{"compound": "added Re atom in a-Ru₇₀Ta₃₀", "system": "relaxed from the largest voids, mean over sites", "method": "r²SCAN", "remark": "this method missed its lab check; a learned potential made the glass; single hops understate the barrier to diffusion", "lowest single-hop migration barrier [eV]": 1.63}
{"compound": "added Pt atom in a-Ru₅₀Ti₅₀", "system": "relaxed from the largest voids, mean over sites", "method": "PBEsol on r2SCAN geometries", "remark": "the same calculation in r2SCAN missed its lab check; a learned potential made the glass; single hops understate the barrier to diffusion", "lowest single-hop migration barrier [eV]": 1.17}